Calculated properties

Task: estimate the r²SCAN result for VTcSi4 (#65).
Answer: volume 12.6 A^3/atom

Q: What does r2SCAN+rVV10 give for Na2Y2Hg3 (#166)?
A: The volume is 25.0 A^3/atom.